{"formula": "amorphous SiO2 with 4.1 OH per nm²", "case": "band of the Si-O stretch of OH bonded to Hf and Si (one mode per cell) at the reacting site before the step (O)2HfCl2* + H2O → (O)2HfCl(OH)* + HCl (earlier: HfCl4 binds at O-H and loses Cl as HCl, then the grafted group loses Cl as HCl to another O-H), 1.5 nm² cell", "xc": "rev-vdW-DF2", "remark": "not checked against measurements; one small patch, and a learned potential made the glass", "absolute IR intensity A per cell (E-field perpendicular to the surface) [km/mol]": 35}
{"formula": "Na-doped CdTe (F-43m, 9.0×10²⁰ cm⁻³, 6.25% of Cd sites substituted)", "case": "periodic doping, neutral charge state, lattice vectors held at pristine r2SCAN+rVV10 values, SOC off", "xc": "TASK on r2SCAN geometries", "remark": "not checked against measurements", "energy of the VBM above the Fermi level for the undoped host at the same hole concentration, assuming rigid bands [eV]": 0.199, "Fermi-level density of states N(E_F) for the same number of holes in rigid host bands [per eV per cm³]": 7.1e+21}